DFT results

With r2SCAN molecular dynamics, we obtain for the recoil ejection of F from the surface of Si(100)-(2×1), with one OH and one H on each dimer, and every OH on the same side of the row, then modified (OH replaced by F: 0.8 per nm²) (kick along the outward normal to the F atom, which has 1 F-Si bond to the surface and lies 0.59 Å below the highest atom, 1.18 nm² cell at 0 K, one trajectory after a recoil of 6.737 eV) a normal kinetic energy of the F atom at 6.8 fs of 5.21 eV, a normal kinetic energy of the F atom at 14.87 fs of 3.44 eV, a normal kinetic energy of the F atom at 23.87 fs of 2.27 eV, a normal kinetic energy of the F atom at 34.37 fs of 1.57 eV, a normal kinetic energy of the F atom at 49.37 fs of 1.13 eV and a normal kinetic energy of the F atom at 64.37 fs of 0.96 eV.